Computed values

4H-silicon carbide (P6<sub>3</sub>mc, hexagonal), Mg-for-C substitution, 4H host, Mg shifted off the k-type C site on relaxation, q = +2 with 2 unpaired e⁻, scattering by free electrons and holes ignored, orientation-averaged by HSE06 (partly with r2SCAN force constants) + T-matrix and Boltzmann transport (remark: the same calculation in r2SCAN missed its lab check on dopants that give free carriers; the defect's scattering is probably a little low; leaves out scattering by the defect's spin or reorientation; may not be converged in the phonon mesh; from a small supercell, whose images affect the defect strongly) → lattice thermal conductivity at 300 K (1e17 defects/cm³) 468 W/(m K), lattice thermal conductivity at 300 K (1e18 defects/cm³) 447 W/(m K), lattice thermal conductivity at 300 K (1e19 defects/cm³) 344 W/(m K), lattice thermal conductivity at 300 K (1e20 defects/cm³) 164 W/(m K)